Task: estimate the DFT-HSE06 result for Sr5GeP2 (P21/c).
Answer: computed smallest direct band-gap energy Eg,dir 0.78 eV and density ρ 3.59 g/cc

Q: What does r2SCAN+rVV10 give for Mg3O2(SeO3) (P21/c)?
A: The computed smallest direct band-gap energy Eg,dir is 3.79 eV.

Q: What does DFT-r2SCAN give for Ta(BF₄)F₄ (No. 12)?
A: The computed smallest direct band-gap energy Eg,dir is 6.02 eV.

Task: estimate the DFT-HSE06 result for RbNbO₃ (No. 160).
Answer: computed smallest direct band-gap energy Eg,dir 4.85 eV

Q: What does DFT-HSE06 give for ClF₅ (No. 62)?
A: The computed smallest direct band-gap energy Eg,dir is 5.61 eV.

Q: What does DFT-HSE06 give for CaBe3O4 (P-62c)?
A: The computed smallest direct band-gap energy Eg,dir is 5.47 eV.

Q: What does DFT-HSE06 give for Ba₄ZrIr₂O₁₂ (No. 166)?
A: The computed smallest direct band-gap energy Eg,dir is 2.04 eV.

Q: What does DFT-r2SCAN give for WN₂ (No. 187) (spin-paired calculation)?
A: The computed smallest direct band-gap energy Eg,dir is 1.55 eV.

Task: estimate the r2SCAN+U result for KTi₂F₇ (No. 139).
Answer: computed smallest direct band-gap energy Eg,dir 2.36 eV

Task: estimate the r2SCAN+rVV10 result for Ga2MoSe6 (P1).
Answer: computed smallest direct band-gap energy Eg,dir 0.28 eV

Task: estimate the DFT-HSE06 result for MgRu₂O₈ (No. 1).
Answer: computed smallest direct band-gap energy Eg,dir 0.62 eV

Q: What does DFT-HSE06 give for NaFeSe₂ (No. 1)?
A: The computed smallest direct band-gap energy Eg,dir is 1.72 eV.